BiSb3Se3Te3 [R3m], uniaxially strained by -1.6% along [100] by PBE+D3 => theoretical Eg (direct) 0.225 eV
CoNbAl6 [C2/m] by PET-OMat-S (machine-learned potential) => ΔEf -0.3 eV atom⁻¹